Computed values

1. cubic GaAs, gold dopant on a gallium site, charge +1, spin 3/2, about C3v symmetry, nucleus: As with 3 Ga at 2.45 to 2.46 Å and 1 Au at 2.52 Å, 2.52 Å from the atom with the most spin, mean of 3 alike: PBEsol on HSE06 geometries (remark: the ground state is unsure; not a gapped ground state in this method; rough, as it's sensitive to the k-mesh) CQ(⁷⁵As) 16.3 MHz